TiAl₆Cu₁₀Te₁₆ in I-43m, cubic by HSE06 hybrid DFT => calculated band-gap energy 1.9 eV
Be₄Mg₃Te₇ in P2₁, monoclinic by r2SCAN meta-GGA => calculated band-gap energy 2.9 eV
InZn₃LiS₅ in I-4, tetragonal by HSE06 hybrid DFT => calculated band-gap energy 3.0 eV
AlAgTe₂ in I-42d, tetragonal by DD-RSH-CAM with spin-orbit coupling => calculated band-gap energy 2.3 eV; vs expt.: band gap 2.27 eV (chalcopyrite, direct)